Within r²SCAN+U shifted to the HSE06 gap, Rb3WI2F6 [C2/m] is found to have a calculated blueshift of the absorption onset from the bandgap of 2.57 eV, an energy at which direct absorption first reaches 10 per micrometre of 6.07 eV, an optical absorption coefficient for vertical transitions at a wavelength of 589 nm of 0.00 per μm and an ideal solar conversion efficiency of a 0.5 micron thick PV cell without phonon-assisted absorption of 2.8 %.

Within DFT-r2SCAN, Al8Ir2Zn [C2/m, monoclinic] is found to have a calculated band gap with SOC of 0.00 eV.

Bi2CaSb [P4/mmm, tetragonal] was studied in r²SCAN+rVV10, where its absorption cross section per unit volume of a small sphere in water from 400 to 700 nm equals 13 μm²/μm³ and its absorption cross section per unit volume of a small sphere in water from 700 to 1350 nm equals 2.5 μm²/μm³.

AgGa2Sr5 [I4/mcm, tetragonal] was studied in DFT-r2SCAN, where its unscreened Drude ħω_p equals 1.96 eV, its smallest eigenvalue of the unscreened plasma frequency tensor equals 1.87 eV, its lowest-energy plasmon equals 9.64 eV, its plasmonic quality factor −ε1/ε2 at 633 nm equals 0.40, its αs (opaque sample) equals 41 % and its light transmittance τv of a 10 nm layer equals 37 %.

ClO2Ta [Cmcm, orthorhombic] was studied in r²SCAN+rVV10, where its dE_g/dP equals -51.2 meV/GPa, its calculated band gap volume deformation potential equals 1.82 eV, its calculated V(∂Eg^dir/∂V) equals 1.82 eV and its K equals 35.6 GPa.

GaNiPdTi [F-43m, cubic] was studied in DFT-r2SCAN, where its formation energy from the elements equals -0.57 eV/atom.

ScRuIrIn [Pmmm] was studied in DFT-r2SCAN, where its CIELAB lightness L* equals 75, its a* (CIELAB colour) equals -1, its b* value equals 4 and its CIELAB chroma C* equals 4.

Within DFT-r2SCAN, AuLi2Tl [F-43m, cubic] is found to have a spectral position of the reflectivity minimum of 400 nm and a dip reflectivity R_dip of 10 %.

Ba6Ge2NF [Fm-3m] was studied in r²SCAN+rVV10, where its Ba–N nearest-neighbor distance equals 2.63 Å, its Ba–F nearest-neighbor distance equals 2.77 Å and its Ba–Ge nearest-neighbor distance equals 3.82 Å.

KPuF4 [P4/mmm] was studied in r²SCAN shifted to the HSE06 gap, where its n(0) equals 1.51, its high-frequency relative permittivity equals 2.27, its real refractive index (589 nm) equals 1.52, its zero-frequency electronic birefringence Δn(0) equals 0.035, its Δn at 589 nm equals 0.038 and its Abbe number Vd equals 81.

Pd3Ge [I4/mcm] was studied in DFT-r2SCAN, where its product of resistivity and electron mean free path along the least favourable axis equals 60.8 ×10⁻¹⁶ Ω m².

Within DFT-r2SCAN, VW5Mo2 [I4/mmm] is found to have a V–W nearest-neighbor distance of 2.72 Å, a W–Mo nearest-neighbor distance of 2.72 Å and a distance between nearest tungsten atoms of 2.72 Å.